We ran r2SCAN+rVV10 on rev-vdW-DF2 geometries on an ordered monolayer of the carboxylic acid C12H22O2 (R-COOH → RCOO* + ½ H2, R = undec-10-enyl) on bare Ag(111) substrate (remark: this kind of calculation missed its lab check) and found that its grafting density giving the lowest per-molecule energy (of 3.97, 4.63 and 5.56) is 5.56 molecules/nm². We ran rev-vdW-DF2 on an ordered monolayer of the alcohol C12H26O (R-OH → RO* + ½ H2, R = dodecyl) on bare Au(111) substrate (remark: this kind of calculation missed its lab check; without the herringbone reconstruction) and found that its grafting density giving the lowest per-molecule energy (of 3.92, 4.58 and 5.49) is 4.58 molecules/nm². We ran rev-vdW-DF2 on an ordered monolayer of the phosphonic acid C12H27O3P (R-PO(OH)2 → RPO3H* + ½ H2, R = dodecyl) on bare Rh(111) (remark: this kind of calculation missed its lab check) and found that its grafting density giving the lowest per-molecule energy (of 3.22, 4.02 and 4.6) is 4.60 molecules/nm². When an ordered monolayer of the carboxylic acid C9H18O2 (R-COOH → RCOO* + ½ H2, R = octyl) on adsorbate-free θ-phase TaN(0001) with Ta as the top layer is calculated with rev-vdW-DF2 (remark: this kind of calculation missed its lab check; at one density or more, a carboxylate has bent over, and binds through its carbon too), the grafting density giving the lowest per-molecule energy (of 3.84, 4.48 and 5.38) is 3.84 molecules/nm². We ran rev-vdW-DF2 on an ordered monolayer of the amine C6H7N (R-NH2 → RNH2*, R = phenyl) on pristine GaN(10-10) (remark: this kind of calculation missed its lab check; at one density or more, protons moved, so the layer isn't quite the equation's product) and found that its grafting density giving the lowest per-molecule energy (of 2.43, 3.04 and 4.06) is 3.04 molecules/nm². We ran optB88-vdW on rev-vdW-DF2 geometries on an ordered monolayer of the thiol C11H25NS (R-SH → RS* + H*, R = 11-aminoundecyl, H* on a surface anion) on bare AlN(10-10) (remark: this kind of calculation missed its lab check) and found that its grafting density giving the lowest per-molecule energy (of 2.59, 3.24 and 4.32) is 4.32 molecules/nm². We ran BEEF-vdW on rev-vdW-DF2 geometries on an ordered monolayer of the phosphonic acid C4H11O3P (R-PO(OH)2 → RPO3H* + H*, R = butyl, H* on a surface anion) on pristine RuO2(110) (remark: this kind of calculation missed its lab check; r2SCAN+rVV10's magnetism here may be an artefact; at one density or more, not every molecule is bonded to the surface; at one density or more, a proton has passed between the heads, so the equation gives their average form; at one density or more, without spin, though the layer may be magnetic) and found that its grafting density giving the lowest per-molecule energy (of 2.55, 3.4 and 5.1) is 2.55 molecules/nm². When an ordered monolayer of the phosphonic acid C4H11O3P (R-PO(OH)2 → RPO3H* + H*, R = butyl, H* on a surface anion) on uncovered (110) surface of GeO2 with the rutile structure is calculated with optB88-vdW on rev-vdW-DF2 geometries (remark: this kind of calculation missed its lab check; sensitive to the slab's thickness; at one density or more, not every molecule is bonded to the surface; at one density or more, protons moved, so the layer isn't quite the equation's product; at one density or more, a proton has passed between the heads, so the equation gives their average form), the grafting density giving the lowest per-molecule energy (of 2.8, 3.74 and 4.2) is 2.80 molecules/nm². When an ordered monolayer of the phosphonic acid C12H27O3P (R-PO(OH)2 → RPO3H* + ½ H2, R = dodecyl) on bare Pd(111) substrate is calculated with BEEF-vdW on rev-vdW-DF2 geometries (remark: this kind of calculation missed its lab check; r2SCAN+rVV10's magnetism here may be an artefact; at one density or more, without spin, though the layer may be magnetic), the grafting density giving the lowest per-molecule energy (of 3.81, 4.36 and 5.09) is 3.81 molecules/nm². When an ordered monolayer of the alkene C12H7F17 (Si-H* + R-CH=CH2 → Si-CH2CH2R*, R = 1H,1H,2H,2H-perfluorodecyl) on Si(110):H (1 H per topmost Si) is calculated with BEEF-vdW on rev-vdW-DF2 geometries (remark: this kind of calculation missed its lab check), the energetically most favourable coverage on a per-molecule basis, of 2.39 and 3.19 is 3.19 molecules/nm². We ran optB88-vdW on rev-vdW-DF2 geometries on an ordered monolayer of the phosphonic acid C12H11O3P (R-PO(OH)2 → RPO3H* + H*, R = biphenyl-4-yl, H* on a surface anion) on bare rutile TiO2(110) (remark: this kind of calculation missed its lab check; sensitive to the slab's thickness; at one density or more, not every molecule is bonded to the surface; at one density or more, protons moved, so the layer isn't quite the equation's product) and found that its grafting density giving the lowest per-molecule energy (of 2.61, 3.49 and 5.23) is 2.61 molecules/nm². When an ordered monolayer of the amine C12H27N (R-NH2 → RNH2*, R = dodecyl) on bare Al(111) substrate is calculated with r2SCAN+rVV10 on rev-vdW-DF2 geometries (remark: this kind of calculation missed its lab check), the grafting density giving the lowest per-molecule energy (of 3.63, 4.15 and 4.84) is 3.63 molecules/nm². When an ordered monolayer of C6H6O (R-OH → RO* + ½ H2, R = phenyl) on bare Ni(111) substrate is calculated with optB88-vdW on rev-vdW-DF2 geometries (remark: this kind of calculation missed its lab check; at one density or more, a ring has leant over, and binds through its carbons), the grafting density giving the lowest per-molecule energy (of 3.21, 3.85 and 4.81) is 3.85 molecules/nm². When an ordered monolayer of the carboxylic acid C12H25NO2 (R-COOH → RCOO* + ½ H2, R = 11-aminoundecyl) on bare Mo(110) is calculated with rev-vdW-DF2 (remark: this kind of calculation missed its lab check; at one density or more, a carboxylate has bent over, and binds through its carbon too), the grafting density giving the lowest per-molecule energy (of 3.58, 4.09 and 4.77) is 3.58 molecules/nm². We ran rev-vdW-DF2 on an ordered monolayer of the carboxylic acid C8H8O2 (R-COOH → RCOO* + H*, R = benzyl, H* on a surface anion) on clean (001) surface of monoclinic HfO2 (remark: this kind of calculation missed its lab check; at one density or more, includes a rearrangement of the surface) and found that its energetically most favourable coverage on a per-molecule basis, of 2.53 and 3.79 is 2.53 molecules/nm². We ran BEEF-vdW on rev-vdW-DF2 geometries on an ordered monolayer of the carboxylic acid C12H24O2 (R-COOH → RCOO* + H*, R = undecyl, H* on a surface anion) on bare wurtzite ZnO(10-10) (remark: this kind of calculation missed its lab check) and found that its grafting density giving the lowest per-molecule energy (of 2.98, 3.98 and 4.47) is 2.98 molecules/nm². We ran rev-vdW-DF2 on an ordered monolayer of the thiol C7H8S (R-SH → RS* + H*, R = benzyl, H* on a surface anion) on bare monoclinic WO3(001) (remark: this kind of calculation missed its lab check; at one density or more, protons moved, so the layer isn't quite the equation's product) and found that its energetically most favourable coverage on a per-molecule basis, of 1.84 and 3.69 is 3.69 molecules/nm². We ran r2SCAN+rVV10 on rev-vdW-DF2 geometries on an ordered monolayer of the phosphonic acid C6H6F9O3P (R-PO(OH)2 → RPO3H* + ½ H2, R = 1H,1H,2H,2H-perfluorohexyl) on bare Pt(111) substrate (remark: this kind of calculation missed its lab check) and found that its grafting density giving the lowest per-molecule energy (of 2.5, 3 and 3.75) is 3.00 molecules/nm². We ran BEEF-vdW on rev-vdW-DF2 geometries on an ordered monolayer of the carboxylic acid C7H6O2 (R-COOH → RCOO* + H*, R = phenyl, H* on a surface anion) on bare (010) facet of the β polymorph of Ga2O3 (remark: this kind of calculation missed its lab check) and found that its grafting density giving the lowest per-molecule energy (of 1.46, 2.91 and 4.37) is 1.46 molecules/nm². We ran optB88-vdW on rev-vdW-DF2 geometries on an ordered monolayer of the thiol C12H23F3S (R-SH → RS* + H*, R = 12,12,12-trifluorododecyl, H* on a surface anion) on uncovered (110) surface of SnO2 with the rutile structure (remark: this kind of calculation missed its lab check; sensitive to the slab's thickness) and found that its grafting density giving the lowest per-molecule energy (of 2.33, 3.11 and 4.66) is 2.33 molecules/nm². When an ordered monolayer of the amine C8H19N (R-NH2 → RNH2*, R = octyl) on pristine RuAl(110) is calculated with optB88-vdW on rev-vdW-DF2 geometries (remark: this kind of calculation missed its lab check; r2SCAN+rVV10's magnetism here may be an artefact), the grafting density giving the lowest per-molecule energy (of 3.19, 3.99 and 5.32) is 3.19 molecules/nm². When an ordered monolayer of the phosphonic acid C11H26NO3P (R-PO(OH)2 → RPO3H* + ½ H2, R = 11-aminoundecyl) on bare Ta(110) substrate is calculated with rev-vdW-DF2 (remark: this kind of calculation missed its lab check), the grafting density giving the lowest per-molecule energy (of 3.72, 4.35 and 5.21) is 3.72 molecules/nm². We ran optB88-vdW on rev-vdW-DF2 geometries on an ordered monolayer of the alcohol C8H18O (R-OH → RO* + H*, R = octyl, H* on a surface anion) on bare tetragonal SrTiO3(001), SrO-ended (remark: this kind of calculation missed its lab check) and found that its energetically most favourable coverage on a per-molecule basis, of 3.3 and 4.95 is 3.30 molecules/nm². When an ordered monolayer of the thiol C4H10S (R-SH → RS* + H*, R = butyl, H* on a surface anion) on pristine MgO(100) is calculated with r2SCAN+rVV10 on rev-vdW-DF2 geometries (remark: this kind of calculation missed its lab check; at one density or more, protons moved, so the layer isn't quite the equation's product), the grafting density giving the lowest per-molecule energy (of 3.25, 3.79 and 4.55) is 3.25 molecules/nm².